r2SCAN run on Li5Pd2As (P4/mmm) finished: formation energy = -0.51 eV per atom